DFT results

aqueous F⁻ + SiH<sub>2</sub>(GeH<sub>3</sub>)-GeH<sub>3</sub> (SiGe cluster model), fourth transition state of Si-Ge bond cleavage, 4 further explicit waters, etchant at 1 mol/L, associative path; at this point: H transfer / ωB97M-V/SMD//B3LYP-D4 / intrinsic atomic orbital partial charge on the central silicon atom 0.95 e / IAO partial charge of the leaving germanium atom -0.12 e
the third transition state in the aqueous cleavage of the Si-Si bond of SiH2F-SiH3 (a cluster model of silicon) by water (helped by H3PO4), 3 further explicit waters, etchant at 1 mol/L, associative path; at this point: 2 H transfers / ωB97M-V/SMD//B3LYP-D4 / intrinsic atomic orbital partial charge on the central silicon atom 1.43 e / IAO partial charge of the leaving silicon atom -0.08 e
third transition state in the aqueous cleavage of the Si-Si bond of SiHF-Si on an edge of a ten-atom cage cut from silicon and capped with H, as on a (100) face (a cluster model of silicon) by water (helped by NH3), 3 further explicit waters, etchant at 1 mol/L, associative path; at this point: H transfer / ωB97M-V/SMD//B3LYP-D4 / intrinsic atomic orbital partial charge on the central silicon atom 1.29 e / IAO partial charge of the leaving silicon atom -0.21 e
second reaction intermediate of Si-Ge bond breaking in the wet etching of SiGe by aqueous NH<sub>2</sub>O⁻ (cluster model SiH(GeH<sub>3</sub>)(OH)-GeH<sub>3</sub>), 3 further explicit waters, etchant at 1 mol/L, associative path; at this point: with the bond broken and a new group on the center / ωB97M-V/SMD//B3LYP-D4 / intrinsic atomic orbital partial charge on the central silicon atom 1.24 e / IAO partial charge of the leaving germanium atom -0.36 e